Simulation summary

1. 4H-SiC (P63mc), B on Si's site next to Mg on Si's site, 4H polytype, charge -2, spin 1/2, on the quasi-cubic site of Si and the quasi-cubic site of Si, about C1 symmetry, nucleus: Si with 4 C at 1.87 to 1.90 Å, 4.36 Å from the atom with the most spin: r2SCAN on HSE06 geometries net spin within the atom's Voronoi cell 0.013 electrons